SevenNet-0 (machine-learned potential) predicts that ordered NbW₀.₅Mo₀.₅ (Fm-3m) has a lowest q = 0 optical phonon frequency ν_opt (minus sign if imaginary) of 24.82 cm⁻¹.

PET-MAD-S 1.6 (machine-learned potential) gives AgSn₂Te₃ (Immm) ([010] axis strained uniaxially by +3%) a lowest q = 0 optical phonon frequency ν_opt (minus sign if imaginary) of -46.53 cm⁻¹.